Simulation summary

Crystal & Space group & Case & Method & Result \\
\hline
Y2Pt3Pd3 & Pmmm & - & r2SCAN & E_f -1.0 eV atom⁻¹ \\
ordered In0.25Al0.75Sb0.625As0.375 & P3m1, no. 156 & - & M06-SX & optical absorption threshold at 10 per micron 2.767 eV; R(589 nm) 31.45 %; n(589 nm) 3.549; k (589 nm) 0.126; n(193 nm) 1.153; k (193 nm) 2.542 \\
ordered Cd0.6Zn0.4Se0.2Te0.1S0.7 & Pm, no. 6 & - & TASK & calculated direct band gap 1.521 eV \\
Pu2SOBr2 & P-4m2 & - & rev-vdW-DF2+U+SOC & largest atomic spin magnetic moment 4.747 μB; magnitude of the largest atomic orbital magnetic moment 3.124 μB \\
GdAgOSe & P4/nmm & +1.5% biaxial strain in the (001) plane & r2SCAN & mean atomic volume 19 Å³/atom \\
SbGaO3 & Cm, no. 8 & - & HSE06 & calculated direct band gap 4.318 eV \\
Ta3C & Cmcm & on the lattice of V3C & r2SCAN & avg. NN distance rNN 2.192 Å; mean radius of the first coordination shell around the tantalum site 2.519 Å \\
Ta2WFe & P4/mmm, no. 123 & treated as non-magnetic & BLYP+SOC & calculated VBM–CBM gap 0.0 eV \\